LAK run on V6CO2 [No. 162], on the lattice of Ti6CO2 finished: density of states within about 0.2 eV of the Fermi energy = 0.849 states/eV per atom
LDA (VWN) run on infinite-layer SrCuO2 [No. 123], +0.8% biaxial strain in the (001) plane finished: density of states within about 0.2 eV of the Fermi energy = 0.185 states/eV per atom, mean carrier speed at the Fermi energy = 6.584 10⁵ m/s